## monoclinic magnesium yttrium sulfide (MgY₈S₄) [C2/m], neutral Mg antisite on the Y site (site 1 of 2), pure-element reservoirs, 26-atom supercell
LDA results
remark: doubtful: it includes the strain energy of another functional's geometry
formation energy: 1.64 eV

## rhombohedral V-Mo-Al compound V₂Mo₂Al₃ [R3̄m], (0001) surface, film 12.3 angstroms in thickness
r2SCAN results
surface energy: 2.17 J/m2